At the r2SCAN level, the (010) facet of orthorhombic hafnium copper germanide (Hf2CuGe4) (Cmcm) (outermost layer Ge, subsurface Hf) shows a surface energy of 1.32 J/m2.